First-principles data

formula & case & theory & remark & result \\
\hline
CH$_{3}$CH(CH$_{3}$)O* dissociation to CH$_{3}$C(CH$_{3}$)O* + H* on the TiN(100) surface exposing both N and Ti & - & harmonic transition-state theory on RPBE//rev-vdW-DF2 & - & log10 of the forward rate constant in s⁻¹ (200 °C) -2.5; log10 of the forward rate constant in s⁻¹ (300 °C) 0.2; log10 of the forward rate constant in s⁻¹ (400 °C) 2.1; log10 of the backward rate constant in s⁻¹ (300 °C, per site at unit coverages) 13.1 \\
Si0.5Ge0.5(100)-(2×1), with one Cl on each dimer atom, after replacing 3.3 Cl per nm² by F & 1.23 nm² cell & HSE06//r2SCAN+rVV10 & one random arrangement of the alloy; r2SCAN+rVV10 missed its lab check on level shifts & highest occupied level of the slab's upper half (relative to vacuum) -6.90 eV; lowest unoccupied level of the slab's upper half (relative to vacuum) -5.25 eV \\
splitting of chemisorbed Mo(C$_{6}$H$_{6}$) into a molybdenum adatom and adsorbed C$_{6}$H$_{6}$ on Mo(110) & - & r2SCAN+rVV10//rev-vdW-DF2 & the same calculation in rev-vdW-DF2 missed its lab check & activation barrier from the adsorbed reactant 0.43 eV \\
aqueous cleavage of the Ge-O bond of GeH(GeH3)2-OH (a cluster model of germanium) by H2O2 (keeping its O-O bond) & 3 additional explicit water molecules, 1 M etchant, associative mechanism & r2SCAN-D4/SMD//B3LYP-D4 & this method missed its lab check & Gibbs energy barrier at 25 °C (largest rise from the reactants or any minimum reached first) 79.3 kJ/mol; log10 of the Eyring rate per bond in s⁻¹ (25 °C, 1 mol/L of etchant) -1.1 \\
dissociative electron attachment to gas-phase GeCl$_{2}$(C$_{2}$H$_{4}$) producing GeCl$_{2}$⁻ and C$_{2}$H$_{4}$ & - & ωB97M-V//ωB97X-D3(BJ) & not checked against measurements & thermochemical threshold energy at 0 K -1.17 eV \\
pair of neutral C and Bi atoms in vacuum & lowest electronic state found, classical scattering, repulsive part of the potential, vs. center-of-mass energy & scalar-relativistic r2SCAN & not checked against measurements & momentum-transfer cross section (at 100 eV) 3.14 Å²; momentum-transfer cross section (at 300 eV) 1.83 Å²; momentum-transfer cross section (at 1000 eV) 0.901 Å²; momentum-transfer cross section (at 3000 eV) 0.415 Å² \\
gas-phase MoBr$_{2}$ fragmenting into MoBr and atomic bromine & - & r2SCAN-D4//ωB97X-D3(BJ) & not checked against measurements & bond dissociation energy at 0 K 3.37 eV \\
single silver atom substituted into the rhodium lattice 3.7 Å beneath the (100) face & - & r2SCAN+rVV10 on rescaled rev-vdW-DF2 geometries & the same calculation in rev-vdW-DF2 missed its lab check on pure metals & substitution energy (Ag taken from solid Ag, Rh returned to solid Rh) 1.11 eV \\